Simulation summary

We ran rev-vdW-DF2//r2SCAN+rVV10 on the etch step (*Si)SiF3 + *Si-F → *Si + *Si + SiF4(g) (SiF4 leaving, with a neighbour's F; once the site has reacted with 2 F2) on Si(100) 2×1 with both atoms of every dimer bearing one F (in-plane supercell area: 1.18 nm2) (remark: not checked against measurements) and found that its ΔE_rxn (to adsorbed products) is 0.28 eV.